DFT results

DFT-PBEsol run on AuGaMg2Se4 (I-42m, tetragonal), (100) facet, slab thickness = 11.9 Å finished: calculated E_g^dir = 1.275 eV
DFT (r2SCAN) run on Al6CoCu3Ni2 (Cmmm, orthorhombic), Fe dopant on a Ni site, 1/4 substitution (remark: doubtful) finished: total spin magnetic moment of the cell = 3.205 μB, maximum atom-resolved spin moment = 1.578 μB
GAM run on Fe4Ni, film, in (10-11) orientation,, thickness ≈ 8 Å, indexed as {733} in the underlying cubic cell, Mn substituted for the outermost Fe finished: density of states within about 0.2 eV of the Fermi energy = 0.885 states/eV per atom, spin polarization near the Fermi level = -66.36 %, maximum atom-resolved spin moment = 3.860 μB
DFT (r2SCAN) run on BaGaO8P2 (C2/m, monoclinic) finished: unit-cell parameter a = 8.112 Å, cell parameter along the b axis = 5.169 Å, c = 7.780 Å
DFT (r2SCAN) run on ordered CdS0.2Te0.8 (Cm, monoclinic), neutral interstitial Cu, 30 atoms/cell finished: maximum host-atom displacement = 0.204 Å
rVV10 run on ZnSb2Te (R3m), Br substituting for Te, 1 in 7 finished: energy of substitution = -0.5 eV
SevenNet-0 (machine-learned potential) run on GaNiTi (P-62m, hexagonal), (10-10) facet, slab thickness = 11.6 Å finished: surface energy = 1.7 J/m2
DFT (r2SCAN) run on Au6La5Sr (Cmmm, orthorhombic), (100) facet, slab thickness = 7.9 Å finished: surface energy = 0.8 J/m2
DFT (r2SCAN) run on Al2CuRu (Fm-3m, cubic) finished: cell volume per atom = 13 Å^3/atom
PBEsol+DMFT run on CuCN2 (copper carbodiimide) (Cmcm, orthorhombic) finished: largest paramagnetic-state d-shell local moment at long times = 0.055 μB, maximum equal-time d-shell moment = 0.580 μB, effective mass enhancement = 1.078
MACE-MPA-0 (machine-learned potential) run on CdHg3Mg2O6 (P1, triclinic) finished: ΔE_f = -1.3 eV per atom
DFT (r2SCAN) run on orthorhombic lanthanum tantalate, Co dopant on a Ta site, 1/4 substitution finished: total spin magnetic moment of the cell = 2 μB, maximum atom-resolved spin moment = 1.385 μB